## (311) Cu3Au-type Pt₃Ti surface, 7.1-Å-thick slab
PET-MAD-S 1.6 (machine-learned potential) results
surface formation energy: 2.26 J/m^2

## (010) Al₂In₃As₄Sb surface (Imm2, no. 44), 8.5-Å-thick slab
r2SCAN results
surface formation energy: 0.62 J/m^2

## (110) AlZn₄Pd₅ surface (P4/mmm, no. 123), 8.8-Å-thick slab
HSE06 results
remark: doubtful: it includes the strain energy of another functional's geometry
surface formation energy: 1.21 J/m^2

## Cs2SiH2F4 (C2/m), (010) surface, 5.9 Å film
PBEsol results
surface formation energy: 0.32 J/m^2

## AlB₂ (aluminum diboride) (P6/mmm, no. 191), (112̄0) slab, 9.0-Å-thick slab
SevenNet-0 (machine-learned potential) results
surface formation energy: 1.43 J/m^2

## La6Co2Ni (P-31m), (10-10) surface, 11.9 Å film
AM05 results
remark: doubtful: it includes the strain energy of another functional's geometry
surface formation energy: 1.14 J/m^2

## (100) CuNiYSi₂ surface (I4̄m2, no. 119), 5.9-Å-thick slab
LDA results
remark: doubtful: it includes the strain energy of another functional's geometry
surface formation energy: 2.10 J/m^2

## (010) Rh₃Ir₇ surface (C2/m, no. 12), 7.6-Å-thick slab
PBEsol results
surface formation energy: 3.26 J/m^2

## (101̄1) Ga₂BaGe₂ surface (P3̄m1, no. 164), 10.0-Å-thick slab
LDA results
remark: doubtful: it includes the strain energy of another functional's geometry
surface formation energy: 0.52 J/m^2

## (100) CuAg₂Au₅ surface (I4/mmm, no. 139), 10.0-Å-thick slab
HISS results
remark: doubtful: it includes the strain energy of another functional's geometry
surface formation energy: 1.03 J/m^2

## (112̄0) In₂Pd₄LaMg surface (R3̄m, no. 166), 11.3-Å-thick slab
HSE06 results
remark: doubtful: it includes the strain energy of another functional's geometry
surface formation energy: 1.04 J/m^2

## (100) IrSbAs surface (P2₁/c, no. 14), 11.6-Å-thick slab
PBEsol results
surface formation energy: 1.29 J/m^2